First-principles data

| formula | symmetry | case | functional | result |
|---|---|---|---|---|
| Hg4SeTe2S | Aem2 | -1.5% biaxial strain in the (001) plane | PBEsol | lattice constant a 8.743 Å; lattice constant b 8.718 Å; lattice constant c 12.79 Å; density 7.964 g/cm³; mean distance to the nearest neighbour 2.641 Å; shortest distance from Te to its first shell of neighbours 2.795 Å |
| NbMoNi6 | P-6m2, #187 | at p = 2.5 GPa | PBEsol | lattice constant a 5.023 Å; lattice constant c 4.226 Å; density 9.728 g/cm³; mean distance to the nearest neighbour 2.487 Å; mean distance from the Ni site to its 12 nearest neighbours 2.535 Å |
| TaNb4N5 | C2/m, #12 | at p = 15 GPa | r²SCAN | lattice constant a 10.27 Å; lattice constant b 3.024 Å; lattice constant c 7.634 Å; density 9.977 g/cm³; mean distance to the nearest neighbour 2.137 Å; shortest distance from Nb to its first shell of neighbours 2.150 Å |
| Dy2Co3Zn3Ge3 | P-62m, #189 | - | PBE | lattice constant a 7.123 Å; lattice constant c 4.065 Å |